Computed values

formula	space group	functional	result
LaTaNbIr2	I-4m2	DFT (r2SCAN)	unscreened plasma frequency 4.53 eV; Fermi velocity vF (rms) 5.16 ×10⁵ m/s; ρλ 12.8 ×10⁻¹⁶ Ω m²; min. plasma freq. 3.52 eV; highest plasma frequency ωp in any direction 4.95 eV; ρλ along the most favorable axis 10.7 ×10⁻¹⁶ Ω m²
Mg3Pd2Au	P4/mmm	DFT (r2SCAN)	mean net atomic charge of Mg from Bader analysis 1.59 e; mean net atomic charge of Pd from Bader analysis -1.62 e; mean net atomic charge of Au from Bader analysis -1.55 e
La4Sn	Imma	DFT (r2SCAN)	unscreened plasma frequency 2.50 eV; Fermi velocity vF (rms) 2.57 ×10⁵ m/s; ρλ 21.9 ×10⁻¹⁶ Ω m²; min. plasma freq. 2.10 eV; highest plasma frequency ωp in any direction 2.69 eV; ρλ along the most favorable axis 19.0 ×10⁻¹⁶ Ω m²
CaCoIrGe2	I-4m2	DFT (r2SCAN)	calculated energy gap 0.00 eV